First-principles data

At the r2SCAN+rVV10 level, monoclinic CsFeScTe₃ (P2₁/m) shows a nearest neighbours (Fe–Te) of 2.63 Å, a nearest neighbours (Sc–Te) of 2.87 Å and a nearest neighbours (Cs–Te) of 3.75 Å. According to r²SCAN, tetragonal La₂Th₂O₇ (P4̄m2) has a volume of 16.4 Å³/atom. At the r2SCAN+rVV10 level, triclinic C₁₂H₁₄N₂O₃ (P1̄) shows a mean Bader charge (C) of 0.21 e, a mean Bader charge (H) of 0.05 e, a mean Bader charge (O) of -0.74 e and a mean Bader charge (N) of -0.46 e. At the r²SCAN level, K2TeF7 (C2/c) shows a mean Bader basin volume (K) of 19.8 Å³, a mean Bader basin volume (Te) of 10.2 Å³ and a mean Bader basin volume (F) of 15.4 Å³. According to r²SCAN, hexagonal LaMn₂Ir₃ (P6/mmm) has an absorption of a small sphere in water (400 to 700 nm) of 13 μm²/μm³ and an absorption of a small sphere in water (700 to 1350 nm) of 3.7 μm²/μm³. At the r²SCAN level, monoclinic CaCoN₃ (C2/m) shows an elastic constant (C46) of -2.7 GPa. At the r2SCAN+rVV10 level, SrPuI4 (C2/m) shows a site moments (Pu) of 5.61 μB. According to r²SCAN, tetragonal Hf₄NbPd₃ (P4/mmm) has an electrons per atom (filled shells, Hf 5d) of 2.9, a band centre from the Fermi level (filled shells, Hf 5d) of -2.36 eV, an electrons per atom (filled shells, Nb 4d) of 4.4, a band centre from the Fermi level (filled shells, Nb 4d) of -1.61 eV, an electrons per atom (filled shells, Pd 4d) of 9.2 and a band centre from the Fermi level (filled shells, Pd 4d) of -4.02 eV. At the r²SCAN level, L10-ordered MnGa shows a permittivity at 633 nm (ε1) of 4.1 and a permittivity at 633 nm (ε2) of 17. According to r²SCAN, tetragonal YRh₂GeSi (I4mm) has a reflectance (450 nm) of 40 %, a reflectance (550 nm) of 53 %, a reflectance (633 nm) of 54 % and a reflectance (650 nm) of 55 %. At the r²SCAN level, Hf2Ti3In (Pmc21) shows a volume of 19.8 Å³/atom. According to r²SCAN, tetragonal Li₂UPd₅ (I4/mmm) has a states at the Fermi level of 0.38 per eV per atom. At the r²SCAN level, tetragonal YNi₆Si₆ (P4̄b2) shows a states at the Fermi level per eV per atom of its element (Y 4d) of 0.35, a states at the Fermi level per eV per atom of its element (Ni 3d) of 0.31 and a states at the Fermi level per eV per atom of its element (Si 3p) of 0.16. At the r²SCAN level, FeCu3 (R-3m) shows an interband ε2 (3 eV) of 10 and an interband ε2 (5 eV) of 6.2. At the r²SCAN level, cubic LiMg₂Ag (Fm3̄m) shows an energy of formation of -0.19 eV/atom. At the HSE level, triclinic C₁₈H₂₈N₂O₂ (P1̄) shows a theoretical least direct gap of 4.42 eV and a theoretical band gap with spin-orbit coupling of 4.24 eV. At the r²SCAN level, rhombohedral CaNi₂RhGa₄ (R3̄m) shows a volume of 16.3 Å³/atom. According to r²SCAN, monoclinic Fr₂AmO₂F₄ (C2/m) has an energy above hull of 0.0 meV/atom, a density of 6.90 g/cm³ and a formation energy with spin-orbit coupling of -2.900 eV/atom. At the r²SCAN level, orthorhombic Mo₂NiPt (Pmm2) shows a states at Fermi level with spin-orbit coupling of 0.74 per eV per atom. At the r²SCAN level, hexagonal Ta₂NbAlB₈ (P6/mmm) (remark: metallic, and in good metals electrons carry most of the heat) shows a bulk over shear modulus of 1.57, a longitudinal sound speed of 7.45 km/s, a transverse sound speed of 4.37 km/s, a mean sound speed of 4.84 km/s, a Debye temperature of 692 K and a minimum lattice thermal conductivity of 2.1 W/(m K). According to r²SCAN, rhombohedral Na₄Pu₃ZrS₈ (R3̄m) has a states at Fermi level with spin-orbit coupling of 0.74 per eV per atom. At the r²SCAN level, cubic MgCdCr₄Se₈ (F4̄3m) shows a nearest neighbours (Cr–Se) of 2.55 Å, a nearest neighbours (Mg–Se) of 2.56 Å and a nearest neighbours (Cd–Se) of 2.60 Å. At the r²SCAN level, cubic BaZn₃As₃ (Pm3̄n) shows an energy of formation of -0.60 eV/atom. At the r2SCAN+U level, perovskite KNiF3 (Pm-3m) shows a field gradient Vzz (K) of 0.00 ×10²¹ V/m², a field gradient Vzz (Ni) of 0.00 ×10²¹ V/m², a field gradient Vzz (F) of 10.8 ×10²¹ V/m² and a field gradient's asymmetry (F) of 0.00.